crystal & space group & system & method & remark & volume [Å3/atom] \\
\hline
lithium hafnium chloride LiHf2Cl6 & P-31m & under an applied pressure of 1.5 GPa & OFR2 & - & 20.1 \\
BaInSiF & P4/nmm & - & PBEsol & - & 23.0 \\
titanium tungsten indium carbide TiWInC & P6_3mc & - & SevenNet-0 (machine-learned potential) & - & 14.9 \\
RbNaO6 & C2/m & - & MACE-MPA-0 (machine-learned potential) & doubtful: it relaxed to a cell whose proportions differ from the given one's by over 8% & 16.8 \\
MnNi2 & P21/m & +1.5% uniaxial strain along [100] & r2SCAN & doubtful & 11.4 \\
Hg3Zn2S5 & R3m & +2% biaxial strain in the (11-20) plane & optPBE-vdW & - & 25.0 \\
vanadium chromium germanide V3Cr3Ge2 & R32 & (0001) in-plane biaxial strain of -1.6% & PET-OMat-S (machine-learned potential) & - & 12.4 \\
MnRuBr6 & C2/m & -2.4% biaxial strain in the (010) plane & rev-vdW-DF2 & - & 25.4 \\
AlIn2N2P & Imm2 & - & PBEsol & - & 16.5 \\
UPt2In & I4/mmm & +3% biaxial strain in the (001) plane & MACE-MPA-0 (machine-learned potential) & - & 20.5 \\
ordered Fe2CoSi0.25Ge0.75 & P-43m & - & HISS & doubtful: the cell isn't fully relaxed & 12.3 \\
Sc4HfCd5 intermetallic & P4/mmm & - & r2SCAN & - & 21.6 \\
zinc manganese titanium oxide ZnMn2TiO6 & R3 & (0001) in-plane biaxial strain of +0.75% & PBEsol & - & 10.0 \\
Sn3HfS6Se2 & P3m1 & (10-10) in-plane biaxial strain of +1.5% & rev-vdW-DF2 & - & 24.3 \\
GeH3BCl5PSi & P2_1/m & under an applied pressure of 1 GPa & PET-OMAD-S+D3(BJ) (machine-learned potential) & - & 20.2 \\
ruthenium silicide Ru8Si & I4/mmm & [110] axis strained uniaxially by -2.4% & PBEsol & - & 13.2 \\
ordered Ti1.5Hf1.5V & Immm & under an applied pressure of 12 GPa & r2SCAN & - & 16.5 \\
Cd6S2Se3Te & Cm & (001) in-plane biaxial strain of -1.6% & HSE06 & - & 28.4 \\
ZrPt3Ge4 & Pm & - & PBEsol & - & 17.1 \\
Zr4Pd5In intermetallic & P4/mmm & - & r²SCAN+D3(BJ) & - & 18.2 \\
anti-ThCr2Si2-type BiDy2O2 & - & under an applied pressure of 2.5 GPa & PBEsol & - & 19.0 \\
MnCd4S4Se & I-4 & ↑↓↑↓ spin stacking of (110) planes & PBEsol & - & 24.3 \\
SnSeTe & Immm & under an applied pressure of 4.5 GPa & rVV10 & - & 31.1 \\
TaW4Mo5 intermetallic & P4/mmm & - & MS-PBEl & - & 15.8 \\